Simulation summary

At the PBEsol level, a ScZrP<sub>2</sub>(11-20) slab [R-3m, #166] (3.7 Å thick film) shows a surface energy of 1.59 J/m2.
According to r2SCAN, a BaRhIn<sub>2</sub>(001) slab [Cmcm, #63] (8.0 Å thick film) has a surface energy of 0.83 J/m2.